We ran r2SCAN+rVV10//rev-vdW-DF2 on Al(CH3) adsorbed on Rh(111) (A = 1.01 nm²) (remark: not checked against measurements; the slab's lower magnetic state isn't used) and found that its mean formation energy per adsorbate (1.0 per nm², against Al(s), CH4(g) and H2(g)) is -1.39 eV, its mean formation energy per adsorbate (4.0 per nm², against Al(s), CH4(g) and H2(g)) is -1.56 eV, its mean formation energy per adsorbate (6.0 per nm², against Al(s), CH4(g) and H2(g)) is -1.59 eV, its mean formation energy per adsorbate (7.0 per nm², against Al(s), CH4(g) and H2(g)) is -1.59 eV, its mean formation energy per adsorbate (7.9 per nm², against Al(s), CH4(g) and H2(g)) is -1.55 eV and its mean formation energy per adsorbate (8.9 per nm², against Al(s), CH4(g) and H2(g)) is -1.46 eV.

We ran rev-vdW-DF2 on gaseous Sn(C8H4F13S)4 (C8H4F13S has SMILES FC(F)(F)C(F)(F)C(F)(F)C(F)(F)C(F)(F)C(F)(F)CC[S-]) (from the crystal with space group C2/c, 2 formula units per primitive cell) and found that its dipole moment is 3.50 D and its mean Sn-S bond length is 2.435 Å.